Simulation summary

At the r2SCAN+rVV10 with HSE06 band edges level, SrO(100) (Fm-3m) grown on ScAlN2(010) (Pmc21) [wurtzite (10-10)] shows a valence offset (film less substrate) of -2.09 eV and a conduction offset (film less substrate) of -1.52 eV.
According to r2SCAN+rVV10 with HSE06 band edges, FeAs2(101) (Pnnm) grown on MgO(100) (Fm-3m) has a valence offset (film less substrate) of 2.24 eV and a conduction offset (film less substrate) of -3.13 eV.
At the r2SCAN+rVV10 level, ZnS(110) (F-43m) on top of C(110) (Fd-3m) shows a shortest distance across of 1.82 Å.
According to r2SCAN+rVV10, NbN(10-10) (P-6m2) on top of CaPtO3(011) (Cmcm), coincidence cell 2 (remark: this method failed a lab check: work of separation) has a work of separation of 1.65 J/m².
At the r2SCAN+rVV10 level, R-3m BaTiF6(11-20) on Ibam Ba2ZnAs2(010) shows a work of separation of 0.444 J/m², a shortest distance across of 2.69 Å and an interface dipole of 1.71 eV.
According to r2SCAN+rVV10, a Cu(111) coating on baryte-structured BaSO4(001) (remark: this method failed a lab check: a work of adhesion's change between two substrates) has a work of separation of 0.440 J/m², a work of adhesion (at most twice the metal's surface energy) of 0.439 J/m² and a contact angle of 140 degrees.
According to r2SCAN+rVV10, TiN(100) (Fm-3m) on top of C(111) (Fd-3m) has a shortest distance across of 2.23 Å.
According to r2SCAN+rVV10 with HSE06 band edges, a Zr(10-10) (P63/mmc) contact to YCrO3(110) (Pnma) (remark: this method failed a lab check: a barrier's change between two metals on one substrate) has an electron barrier of 1.16 eV and a hole barrier of 3.27 eV.
At the r2SCAN+rVV10 level, BaMg2Bi2(0001) (P-3m1) on top of Ge2As2Te5(0001) (P-3m1) shows a work of separation of 0.516 J/m², a shortest distance across of 2.94 Å and an interface dipole of -0.481 eV.
At the r2SCAN+rVV10 with HSE06 band edges level, P4/nmm SnO(001) on Fm-3m NaCl(100), fit 2 shows a valence offset (film less substrate) of 3.32 eV and a conduction offset (film less substrate) of -3.12 eV.
According to r2SCAN with hybrid band edges, the interface between a-Si0.8B0.2O1.63N0.18 and GaN (remark: a learned potential made the glass; this method failed a lab check: barrier for electrons) has an electron barrier of 3.89 eV.
At the r2SCAN+rVV10 with HSE06 band edges level, WS2(0001) (P63/mmc) grown on AlN(11-20) (P63mc), coincidence cell 3 shows a valence offset (film less substrate) of 1.05 eV and a conduction offset (film less substrate) of -3.09 eV.
According to r2SCAN+rVV10, TiRu(111) (Pm-3m) on top of YNbO4(010) (C2/c) (remark: this method failed a lab check: work of separation) has a work of separation of 1.77 J/m².
At the HSE06 with spin–orbit coupling level, MgSe/ZnS0.25Te0.75 on ZnS0.25Te0.75(001) shows an electron barrier from the first layer into the second of -0.0713 eV, a hole barrier from the first layer into the second of -1.63 eV, a calculated first layer's gap of 3.52 eV and a calculated second layer's gap of 1.82 eV.
At the r2SCAN+rVV10 level, LaRhO3(100) (Pnma) on top of AlP(110) (F-43m) shows a work of separation of 2.50 J/m², a shortest distance across of 1.78 Å and an interface dipole of -0.758 eV.
At the r2SCAN+rVV10 with HSE06 band edges level, an AlB2(10-11) (P6/mmm) contact to AgYTe2(101) (P-421m) (remark: this method failed a lab check: a barrier's change between two metals on one substrate) shows an electron barrier of 0.546 eV and a hole barrier of 0.891 eV.
According to HSE06 with spin–orbit coupling, the AlSb/InP interface, pseudomorphic on InAs0.375P0.625(001) has an electron barrier from the first layer into the second of -0.722 eV, a hole barrier from the first layer into the second of 0.763 eV, a calculated first layer's gap of 1.21 eV and a calculated second layer's gap of 1.25 eV.
According to r2SCAN+rVV10, YB2(10-11) (P6/mmm) on top of HfC(100) (Fm-3m) has a work of separation of 2.17 J/m², a shortest distance across of 1.67 Å and a contact potential of -0.910 eV.
At the r2SCAN+rVV10 with HSE06 band edges level, RbHoO2(0001) (R-3m) grown on GaS(0001) (P63/mmc) (remark: 4f levels left out) shows a valence offset (film less substrate) of 1.17 eV and a conduction offset (film less substrate) of 3.96 eV.
According to r2SCAN+rVV10, CdS(111)A (F-43m) on top of Al2O3(0001) (R-3c) has a work of separation of 1.08 J/m², a shortest distance across of 2.33 Å and an interface dipole of -0.401 eV.
According to r2SCAN+rVV10, Au(111) (Fm-3m) on top of Si3N4(0001) (P63/m), coincidence cell 2 (remark: this method failed a lab check: work of separation) has a work of separation of 1.55 J/m².
At the r2SCAN+rVV10 level, NiSi(001) (Pnma) on top of AgAlSe2(110) (I-42d) shows a shortest distance across of 2.31 Å and an interface dipole of -0.470 eV.
According to r2SCAN+rVV10, PtSn(10-10) (P63/mmc) on top of BaS3(100) (P-421m) has a shortest distance across of 2.48 Å and an interface dipole of 0.476 eV.
According to r²SCAN, ordered Ba0.125Sr0.875TiO3 (space group Pm-3m) has a volume of 12.0 Å³ per atom.